{"compound": "SiH2I2 adsorbed on Si-terminated MnP-type RhSi(011) (axes b < a < c) precovered with 4.4 CH2CHCH2 per nm²", "system": "slab area 1.58 × 10⁻¹⁴ cm² per cell", "method": "optB88-vdW//rev-vdW-DF2", "remark": "the same calculation in rev-vdW-DF2 missed its lab check on clean surfaces", "adsorption energy, with more negative values meaning stronger binding [eV]": -0.64}
{"compound": "[Rh(H2O)6]³⁺(aq) + C3H4N2(aq) ⇌ [Rh(C3H4N2)(H2O)5]³⁺(aq) + H2O", "system": "ligand, in any protonation state: imidazole", "method": "ωB97M-V/C-PCM//B3LYP-D4 with no outer waters", "remark": "the same calculation in ωB97M-V/SMD missed its lab check", "log K for binding at 25 °C": 16.6}
{"compound": "CdTe (F-43m) with N replacing 6.25% of the Te atoms (9.0×10²⁰ cm⁻³)", "system": "neutral dopants in a periodic supercell, undoped r2SCAN+rVV10 lattice parameters", "method": "DFT (r2SCAN)", "remark": "the same calculation in HSE06 missed its lab check", "effect of spin-orbit interaction on the optical effective mass m*_opt (pure host, rigid bands, equal hole count) [%]": 15}
{"compound": "(110) face of bare niobium", "system": "ordered monolayer of the thiol C12H26S (R-SH → RS* + ½ H2, R = dodecyl), 3.72 molecules per square nanometre, with 2 in the computational cell", "method": "r²SCAN+rVV10 on rev-vdW-DF2 geometries", "remark": "this kind of calculation missed its lab check; such changes were mostly too negative", "work function shift relative to the uncoated surface [eV]": -2.03}
{"compound": "monoclinic HfO2", "space_group": "No. 14", "system": "Ta–Y defect pair (Ta_{Hf}–Y_{Hf}), charge +1, spin 1/2, about C1 symmetry, nucleus: Hf with 7 O at 2.06 to 2.18 Å, 2.15 Å from the atom with the most spin", "method": "hybrid DFT (HSE06)", "spin density integrated over the atom's Voronoi cell [electrons]": -0.015, "integrated s spin density inside the atomic PAW sphere [electrons]": -0.001, "atomic p spin population ρp (PAW sphere) [electrons]": -0.001, "d-projected spin magnetization within the atom's PAW sphere [electrons]": -0.015}
{"compound": "clean (0001) surface of cobalt", "system": "F atom (bonded to 3 Co of the surface; one of 2 alike) of the adsorbed product of the step WF5* → WF4* + F* (earlier: WF6 dissociates at its bond to F), at a coverage of 1.19/nm²", "method": "RPBE ΔSCF on r²SCAN+rVV10 geometries", "remark": "not checked against measurements; the product may have lower forms", "F 1s BE shift (after adding the work function of the surface without adsorbates, reference: F attached to W in WF6 vapor) [eV]": -4.66}
{"compound": "a-In–Ga–Zn–O with cation ratio In:Ga:Zn = 2:1:3", "system": "In atom (neighbours O at 2.14, 2.18, 2.18, 2.19 and 2.25 Å; H at 1.95 Å; nearest metal Zn at 3.06 Å; 1.95 Å from the defect) at an O vacancy holding one H (charge +1; as H on metal; the missing O was bonded to 3 In and 1 Zn; nearest metals In at 2.0 Å, In at 2.1 Å, Zn at 2.5 Å, In at 2.6 Å and Zn at 3.2 Å)", "method": "LAK on r²SCAN geometries", "remark": "such values missed their lab check, which had only other elements; a learned potential made the glass", "¹¹⁵In quadrupole coupling C_Q (eQV_zz/h) [MHz]": 102, "EFG asymmetry parameter η": 0.51}
{"compound": "interstitial H near the interface of Al2O3 on cation-terminated In0.5Ga0.5As(001)", "system": "4.3 Å into the In0.5Ga0.5As from interface 1, the upper cation-terminated (001) face of In0.5Ga0.5As against Al2O3, bonded to 1 As at charge +1, bonded to 1 Ga at charge -1", "method": "hybrid DFT (HSE06)", "remark": "one site in one model", "net spin moment, q = 0 [μB]": 1, "shortest interatomic distance from the H atom to a bonded neighbour, Ga, charge state 0 [Å]": 1.698, "atomic charge of H in the intrinsic atomic orbital basis, charge state 0 [e]": -0.07, "Hirshfeld spin population of the most spin-polarized atom, As, charge state 0 [μB]": 0.34}
{"compound": "surface reaction BH2OC(CF3)(CHC(CF3)(O))(ads) → hfac(ads) + BH2(ads) on Ru(0001)", "system": "hfac: hexafluoroacetylacetonate", "method": "optB88-vdW//rev-vdW-DF2", "remark": "the same calculation in rev-vdW-DF2 missed its lab check; a lower, chelated state may have been missed", "Ea from the adsorbed reactant [eV]": 0.72}
{"compound": "a free-standing (001) film of 6 cation layers cut from polar orthorhombic (Pca21) Hf0.5Zr0.5O2", "system": "polar axis c, Hf and Zr in alternate planes, 1×2 cell, with 2 × (OH⁻ added on the positive face and H⁺ added on the negative face), doped with 2 Nd for Hf and 1 O vacancy per 53 Å² cell, dopants in the outermost cation layer at the polarization's negative face", "method": "r²SCAN+rVV10", "remark": "not checked against measurements; sensitive to the arrangement of H", "change in vacuum-level offset upon doping (positive-polarization face minus negative-polarization face) [eV]": 0.39}
{"compound": "amorphous Zn2SiO4 with one added Mg atom", "system": "q = +2, mean over supercells", "method": "r²SCAN+rVV10 on r²SCAN geometries", "remark": "not checked against measurements; a learned potential made the glass", "barrier for 10 Å migration out of its deepest site [eV]": 1.98}
{"compound": "gas-phase dissociative ionization e⁻ + PdCl2(cod) → PdCl2⁺ + cod + 2 e⁻", "system": "cod: 1,5-cyclooctadiene", "method": "r²SCAN-D4//ωB97X-D3(BJ)", "remark": "not checked against measurements", "thermochemical onset at 0 K [eV]": 12.94}
{"compound": "HfSiO4", "space_group": "No. 141", "system": "F–vacancy defect pair (F_{O}–Vac_{O}), charge 0, spin 1/2, about Cs symmetry, nucleus: O with 1 Si at 1.63 Å and 2 Hf at 2.12 to 2.25 Å, 3.03 Å from the atom with the most spin, mean of 2 alike", "method": "DD-PBE0 on HSE06 geometries", "remark": "this charge is never the stable one; the sign means little, as η is near 1", "¹⁷O NQCC [MHz]": -2.90}
{"compound": "W", "space_group": "No. 229", "system": "substitutional Mn (W site) at the mixed-character 1/2⟨111⟩ dislocation with 71° between line and Burgers vector, dislocation with b = 1/2⟨111⟩ lying along ⟨111⟩ in the (110) slip plane, defect–image distance 8.2 Å along the line", "method": "r²SCAN on PBEsol geometries", "remark": "this method missed its lab check; relaxed with another moment than this method's", "defect–dislocation interaction energy, with attraction counted as positive [eV]": 0.86}
{"compound": "(111) CaF2 surface", "system": "reaction Ca* + 2 F* + CO(g) → Ca vacancy + CaF2(CO)(g) at a top Ca atom (originally bonded to 7 F), periodic surface cell, 1.52 nm² in area", "method": "HSE06-D3(BJ)//r²SCAN+rVV10", "remark": "not checked against measurements", "energy of the overall reaction per atom removed [eV]": 6.11}
{"compound": "(110) MgF2 surface", "system": "reaction Mg* + 2 F* + 2 SiI4(g) → Mg vacancy + MgI2(g) + 2 SiFI3(g) at a top Mg atom (originally bonded to 5 F), periodic surface cell, 1.58 nm² in area", "method": "r²SCAN+rVV10", "remark": "this method missed its lab check on which materials etch", "energy of the overall reaction per atom removed [eV]": 4.50}
{"compound": "a-In–Ga–Zn–O with cation ratio In:Ga:Zn = 2:3:1", "system": "O atom (bonded to 3 Ga and 1 Zn; to 3 Ga without the defect; 2.72 Å from the defect) at an O vacancy (charge +2; the missing O was bonded to 1 In, 1 Ga and 1 Zn; nearest metals Zn at 2.3 Å, In at 2.4 Å, Ga at 2.6 Å, In at 3.0 Å and In at 3.2 Å)", "method": "LAK on r²SCAN geometries", "remark": "such values missed their lab check; a learned potential made the glass; includes a lasting rearrangement of the glass; the sign means little, as η is near 1", "oxygen-17 quadrupolar coupling C_Q [MHz]": 1.78}
{"compound": "bare wurtzite ZnO(10-10)", "system": "reaction H2 → H* + H* (dissociative adsorption), simulation box cross-sectional area: 1.34 nm2", "method": "r²SCAN+rVV10", "ZPE contribution to Ea (from the adsorbed state) [eV]": -0.01, "ZPE contribution to the barrier height measured from the separated reactants [eV]": 0.09, "ZPE correction to the pre-reaction adsorption energy [eV]": 0.10}
{"compound": "outward transport of chlorine atoms at the NbSi2 (10-12) facet terminated by silicon", "system": "1.0 Cl atoms/nm², from the lowest-energy site at a depth of 2.15–4.3 Å to the lowest-energy site within 2.15 Å below the surface", "method": "RPBE on rescaled rev-vdW-DF2 geometries", "remark": "not checked against measurements; metastable, as a structure with a displaced host atom lies over 1 eV lower; the saddle leads to a state with a displaced host atom; not the effective barrier, as the route passes a lower minimum that would trap the atom", "saddle-point energy relative to the initial site, ZPE not included [eV]": 0.50}
{"compound": "β-Si3N4(10-10) with 4.5 NH2 and 4.5 NH per nm², after replacing 1.5 NH2 per nm² by F", "system": "1.32 nm² cell", "method": "r²SCAN+rVV10", "remark": "from a provisional projection", "average ICOHP of the F-Si bonds for added F coordinated to 1 Si [eV]": -8.26, "average F–Si ICOBI of added F atoms coordinated to 1 Si": 0.60}
{"compound": "cubic Y2O3", "system": "Ge–Zr defect pair (Ge_{Y}–Zr_{Y}), charge +1, spin 1/2, on the Y site with 6 O at a mean 2.28 Å and the Y site with 6 O at a mean 2.28 Å, about C1 symmetry, nucleus: Zr with 6 O at 2.00 to 2.21 Å, part of the defect, 3.87 Å from the atom with the most spin", "method": "hybrid DFT (HSE06)", "remark": "this charge is never the stable one; the isotropic part is numerically unsure by about 3 MHz; the isotropic part lacks core polarization", "zirconium-91 principal hyperfine coupling (smallest in magnitude) [MHz]": 1.11, "intermediate-magnitude principal value of the ⁹¹Zr hyperfine tensor [MHz]": 1.37, "largest-magnitude principal value of the ⁹¹Zr hyperfine tensor [MHz]": 1.90}
{"compound": "α-cristobalite SiO2(101) with 4.9 single silanols per nm²", "system": "band of the skeletal bend at N bonded to two C and Si (mixed with the skeletal bend at Si bonded to two C, N and O; rock of CH3 bonded to C; one mode per cell) at the reacting site after the step O-H* + SiMe3(NEt2) → O-SiMe2(NEt2)* + CH4, 1.6 nm² cell", "method": "r²SCAN+rVV10", "remark": "the product may have lower forms", "contribution of the assigned motion to the band [%]": 42}
{"compound": "IrAl", "space_group": "No. 221", "system": "vacancy-mediated Pt diffusion, Al-site substitutional–vacancy pair, vacancy also on the Al site", "method": "PBEsol on r²SCAN geometries", "remark": "not checked against measurements; an upper bound; activation energies built on it missed their lab check", "barrier to long-range 3D migration [eV]": 2.59, "highest saddle-point energy for solute jumps, relative to the most stable solute–vacancy pair [eV]": 1.26}
{"compound": "monoclinic ZrO2", "space_group": "No. 14", "system": "Cl–Sc defect pair (Cl_{O}–Sc_{Zr}), charge +1, spin 1/2, on the O site with 3 Zr at a mean 2.09 Å, about C1 symmetry, nucleus: Cl with 3 O at 2.40 to 2.73 Å, 1 Sc at 2.41 Å and 3 Zr at 2.54 to 3.09 Å, part of the defect, 2.4 Å from the atom with the most spin", "method": "PBEsol on HSE06 geometries", "remark": "this charge is never the stable one", "spin density integrated over the atom's Voronoi cell [electrons]": 0.153}